DFT results

O8 Sn1 Ti3 (space group Cmmm) by DFT (r2SCAN) -> ΔH_f -2.93 eV per atom